{"formula": "Mg2La3In", "sg": "P4/mmm", "xc": "PBEsol", "remark": "without LO-TO splitting", "highest phonon wavenumber at q = 0 (without LO–TO splitting) [1/cm]": 198}
{"formula": "ordered RbMg0.5Hg0.5F3", "sg": "Fm-3m, no. 225", "xc": "r2SCAN", "E_f [eV per atom]": -2.9}